Simulation summary

When NaBa3SbO6 in R-3c (at 300 K) is calculated with r2SCAN, the median free path ℓ of the phonons that carry heat is 42 nm, the median group velocity of heat-carrying phonons is 2.5 km/s and the κ-weighted median phonon relaxation time is 16 ps. When YAgTe2 in P-421m, no. 113 (at T = 300 K) is calculated with r²SCAN+rVV10, the median free path ℓ of the phonons that carry heat is 21 nm, the median group velocity of heat-carrying phonons is 1.6 km/s and the κ-weighted median phonon relaxation time is 14 ps. We ran r2SCAN on monazite NdPO4 (at T = 600 K) and found that its median free path ℓ of the phonons that carry heat is 9.5 nm, its median group velocity of heat-carrying phonons is 2.8 km/s and its κ-weighted median phonon relaxation time is 3.0 ps. We ran r2SCAN on Mn2GaCr3Se8 in R-3m, no. 166 (at T = 600 K) and found that its median free path ℓ of the phonons that carry heat is 51 nm, its median group velocity of heat-carrying phonons is 2.4 km/s and its κ-weighted median phonon relaxation time is 17 ps. When MgAgAs-type HfNiSn (at T = 300 K) is calculated with r2SCAN, the median free path ℓ of the phonons that carry heat is 74 nm, the median group velocity of heat-carrying phonons is 2.6 km/s and the κ-weighted median phonon relaxation time is 22 ps. When AgScZrS4 in Imma, no. 74 (at T = 300 K) is calculated with r2SCAN, the median free path ℓ of the phonons that carry heat is 33 nm, the median group velocity of heat-carrying phonons is 2.1 km/s and the κ-weighted median phonon relaxation time is 14 ps. We ran r²SCAN+rVV10 on ordered Sr0.5Ca0.5P in P-62m, no. 189 (at T = 300 K) and found that its median free path ℓ of the phonons that carry heat is 40 nm, its median group velocity of heat-carrying phonons is 3.0 km/s and its κ-weighted median phonon relaxation time is 12 ps. We ran r²SCAN+U on Ni3Cr2O8 in C2221, no. 20 (at T = 600 K) and found that its median free path ℓ of the phonons that carry heat is 26 nm, its median group velocity of heat-carrying phonons is 3.5 km/s and its κ-weighted median phonon relaxation time is 7.5 ps. When CaNi3(P2O7)2 in P21/c, no. 14 (at T = 300 K) is calculated with r²SCAN+U, the median free path ℓ of the phonons that carry heat is 26 nm, the median group velocity of heat-carrying phonons is 3.5 km/s and the κ-weighted median phonon relaxation time is 6.3 ps. When Ba5SrTe6 in C2/m, no. 12 (at T = 600 K) is calculated with r²SCAN+rVV10, the median free path ℓ of the phonons that carry heat is 15 nm, the median group velocity of heat-carrying phonons is 1.6 km/s and the κ-weighted median phonon relaxation time is 8.2 ps. When Mn2VS4 in P-1, no. 2 (at T = 600 K) is calculated with r2SCAN, the median free path ℓ of the phonons that carry heat is 24 nm, the median group velocity of heat-carrying phonons is 3.0 km/s and the κ-weighted median phonon relaxation time is 7.1 ps. We ran r2SCAN on La2O2Te in I4/mmm, no. 139 (at T = 600 K) and found that its median free path ℓ of the phonons that carry heat is 10 nm, its median group velocity of heat-carrying phonons is 2.3 km/s and its κ-weighted median phonon relaxation time is 5.1 ps.